Simulation summary

rVV10 run on F6 Fe1 Nb1 (Fm-3m), pressurized to 3 GPa finished: total magnetic moment per atom = 0.4 μB per atom